DFT results

Calculations on Fr<sub>2</sub>NaInF<sub>6</sub> (Fm-3m) with PBEsol yield an electron effective mass m* of 0.46 mₑ.
Calculations on In<sub>2</sub>GaAlSbP<sub>3</sub> (P1) with PBEsol+D3(BJ) yield an electron effective mass m* of 0.08 mₑ.
With PBEsol, we obtain for Ba<sub>2</sub>HfPtO<sub>6</sub> (Fm-3m) (remark: doubtful) an electron effective mass m* of 0.46 mₑ.
With PBEsol, we obtain for InGaS<sub>2</sub> (Ima2) an electron effective mass m* of 0.23 mₑ.
Calculations on Mg<sub>2</sub>Bi<sub>2</sub>S<sub>4</sub>IBr (Cm) with MS-B86bl yield an electron effective mass m* of 0.43 mₑ.
Calculations on Rb2CaMgBi2 (P-4m2) with SOGGA yield an electron effective mass m* of 0.09 mₑ.
Calculations on Y2BiSbO8 (Cmmm) with PBEsol yield an electron effective mass m* of 0.28 mₑ.
With mTASK, we obtain for YHOSe (P2<sub>1</sub>/m) an electron effective mass m* of 1.57 mₑ.
Calculations on Hf<sub>2</sub>TiS<sub>3</sub>Se<sub>3</sub> (P3m1) with SCAN yield an electron effective mass m* of 0.98 mₑ.
With mTASK, we obtain for SnZr<sub>2</sub>S<sub>2</sub>Se<sub>4</sub> (C2) an electron effective mass m* of 0.48 mₑ.
Calculations on BaAg2SiS3Se (P1) with PBEsol yield an electron effective mass m* of 0.24 mₑ.
Calculations on MgHg2Zn3S6 (P3m1) with PBEsol yield an electron effective mass m* of 0.12 mₑ.
With r2SCAN, we obtain for Mg<sub>6</sub>S<sub>5</sub> (C2/m) an electron effective mass m* of 0.31 mₑ.
With PBEsol, we obtain for CaInO<sub>2</sub>Br (C2/m) an electron effective mass m* of 0.33 mₑ.
With TM, we obtain for Bi<sub>4</sub>As<sub>2</sub>S<sub>3</sub> (P-3m1) an electron effective mass m* of 0.11 mₑ.
Calculations on TiSi<sub>2</sub>C<sub>3</sub> (P3m1) with r2SCAN (remark: doubtful) yield an electron effective mass m* of 1.10 mₑ.
Calculations on In<sub>2</sub>Al<sub>2</sub>PSb<sub>3</sub> (P-4m2) with r2SCAN yield an electron effective mass m* of 0.08 mₑ.
With r²SCAN+D3(BJ), we obtain for CuPS<sub>4</sub> (P-1) (remark: doubtful) an electron effective mass m* of 1.48 mₑ.
With HSE06, we obtain for Cd<sub>2</sub>Sn<sub>2</sub>P<sub>3</sub>Sb (C2) an electron effective mass m* of 0.06 mₑ.
With MS2, we obtain for Cs2KAlH6 (Fm-3m) an electron effective mass m* of 0.40 mₑ.
With rVV10, we obtain for Hf2ZrS4Se2 (P3m1) an electron effective mass m* of 0.59 mₑ.
With HSE06, we obtain for Sr<sub>5</sub>Se<sub>4</sub>Te (I4/m) (remark: doubtful) an electron effective mass m* of 0.38 mₑ.
With PBEsol, we obtain for Sc<sub>3</sub>Al<sub>3</sub>P<sub>2</sub>O<sub>6</sub> (C2/m) (remark: doubtful) an electron effective mass m* of 0.62 mₑ.
Calculations on Be<sub>2</sub>CuGaTe<sub>4</sub> (I-42m) with LDA yield an electron effective mass m* of 0.32 mₑ.
Calculations on ScGa<sub>2</sub>AlN<sub>4</sub> (P2/m) with HSE06 yield an electron effective mass m* of 0.29 mₑ.
With r²SCAN+D4, we obtain for BeMgSe2 (P-4m2) an electron effective mass m* of 0.45 mₑ.
With LDA, we obtain for LiCuAl<sub>2</sub>SeTe<sub>3</sub> (P1) an electron effective mass m* of 0.15 mₑ.
With r2SCAN, we obtain for Ba<sub>2</sub>SrMgZn<sub>2</sub>Se<sub>6</sub> (C2/m) an electron effective mass m* of 0.42 mₑ.
Calculations on BaCaMg<sub>4</sub>Sb<sub>2</sub>Bi<sub>2</sub> (Cm) with r²SCAN+D3(BJ) (remark: doubtful) yield an electron effective mass m* of 0.33 mₑ.
Calculations on LuInSi<sub>2</sub>O<sub>7</sub> (C2) with LDA yield an electron effective mass m* of 0.44 mₑ.
With AM05, we obtain for K<sub>2</sub>NaInI<sub>4</sub> (P2/m) an electron effective mass m* of 0.52 mₑ.
With optB88-vdW, we obtain for Ti<sub>2</sub>Ru<sub>3</sub>P<sub>2</sub> (R3m) an electron effective mass m* of 0.73 mₑ.